Simulation summary

rev-vdW-DF2 gives Mo((CH3)3CNH)((CH3)3CN)(NH2) adsorbed on Mo/N-terminated β-Mo2N(001) (remark: the program warned about an electronic state) a shortest adsorbate-surface Mo-Mo bond length of 2.60 Å, a minimum adsorbate–surface N–Mo distance of 2.10 Å, a maximum C–C bond distance in the adsorbate of 1.54 Å, a max. Mo-N bond length (adsorbate) of 2.15 Å and a max. C-N bond length (adsorbate) of 1.50 Å.

rev-vdW-DF2 predicts that MoI2 on the (110) surface of molybdenum (remark: a bond is so stretched that an adsorbate may be little more than its pieces; some starts fell apart, so it may be short-lived) has a shortest adsorbate-surface Mo-Mo bond length of 2.37 Å and a minimum adsorbate–surface I–Mo distance of 2.83 Å.